First-principles data

- CaLiCl3 (R3c, no. 161): HSE06 computed widest gap in the density of states around EF 7.149 eV, computed HOMO-LUMO gap 7.149 eV
- H2MnOCl2 (Pnma), (100) surface, 4.4 Å film: N12 (remark: doubtful: it includes the strain energy of another functional's geometry) surface energy per unit area 0.13 J/m^2
- chalcopyrite CdSiSb2: SevenNet-l3i5 (machine-learned potential) V/N 31.4 Å3/atom
- MoMgF6 (R-3, no. 148), neutral vacancy on the Mg sublattice, 32-atom cell: PBEsol mean outward NN displacement Δr around the defect 0.148 Å, maximum host-atom displacement 0.236 Å
- Zn4Ag(001) slab (Immm, no. 71), 13.6 Å film: OFR2 density of electronic states g(E) within roughly 0.2 eV on either side of the Fermi level 0.308 states/eV per atom
- paolovite (SnPd2), Bi substituting for Sn, 1 in 8: r2SCAN+D3(BJ)+SOC density of electronic states g(E) within roughly 0.4 eV on either side of the Fermi level 0.363 states/eV per atom
- Ag5F6(010) slab (C2/m, no. 12), 4.9 Å film: HSE06 density of electronic states g(E) within roughly 0.2 eV on either side of the Fermi level 0.500 states/eV per atom
- AlK3O3 (C2/m, no. 12), neutral vacancy on the O sublattice (3-fold site), 28-atom cell, from the pure elements: r2SCAN+rVV10 energy of formation 6.47 eV